{"formula": "Mg₂BN₂I", "sg": "No. 15", "xc": "PBEsol+SOC", "Hill-averaged shear modulus G_H [GPa]": 33.16, "E_Hill [GPa]": 85.77, "Poisson's ratio ν_H in the Hill approximation": 0.293, "longitudinal sound velocity v_l (polycrystalline) [km s⁻¹]": 5.574, "polycrystalline shear wave velocity [km s⁻¹]": 3.015}